First-principles data

AgBa3Cu2In3Mg6 (Fmm2) was studied in DFT (LDA) (remark: doubtful: it includes the strain energy of another functional's geometry), where its mixing enthalpy with respect to I4mm BaMg2AgIn and I4mm BaMg2CuIn equals -4.257 meV/atom.

The neutral rhodium vacancy (VRh) in CoRhRu (I4mm) (supercell of 27 atoms) was studied in DFT (PBEsol), where its density of states N(E) averaged over approximately EF ± 0.4 eV equals 1.391 states/eV per atom, its spin polarisation near the Fermi level equals -2.33 % and its maximum local spin moment equals 0.887 Bohr magnetons.